Calculated properties

Task: estimate the HSE06 (relaxed in HSE06) result for O interstitial defect in amorphous InGaZnO4, cooling rate = 3 K/ps (site with a peroxide configuration at q = 0, O–Ga and O–In bonds of 1.92 and 2.22 Å on one O and 1.94 and 2.14 Å on the other, respectively) (remark: a learned potential made the glass; not checked against measurements, and a related check on crystals missed; the RPA puts such levels lower in energy; one site in one model).
Answer: transition level below conduction band (0/-2) 0.65 eV